Computed values

Q: What does RPBE on r2SCAN+rVV10 geometries give for isolated Re atom on defective free-standing ML 1T-SnS2 (one V_S, upper S sublayer) (remark: not checked against measurements; a trap on the path costs more to leave; from below, a trap on the path costs more to leave)?
A: The barrier to pass through the sheet from where it lands (from above) is 1.08 eV and the barrier to pass through the sheet from where it lands (from below) is 1.93 eV.

Task: estimate the r2SCAN+rVV10 result for one Sr atom on free-standing graphene with a divacancy whose 4 rim atoms are replaced by N and O in turn (remark: not checked against measurements; leaving the opening costs more).
Answer: barrier to pass through the sheet from where it lands 1.94 eV

Q: What does rev-vdW-DF2 on r2SCAN+rVV10 geometries give for one Pb atom on free-standing monolayer 1H-MoSe2 with O in place of one Se of the upper face (remark: not checked against measurements; assumes that the spin changes freely)?
A: The barrier to pass through the sheet from where it lands (from above) is 5.12 eV and the barrier to pass through the sheet from where it lands (from below) is 4.74 eV.

Task: estimate the r2SCAN+rVV10 result for V/1H-WS2 free-standing monolayer with a four-S vacancy cluster made of two adjacent empty columns (one V atom) (remark: not checked against measurements; leaving the opening costs more).
Answer: barrier to pass through the sheet from where it lands 1.94 eV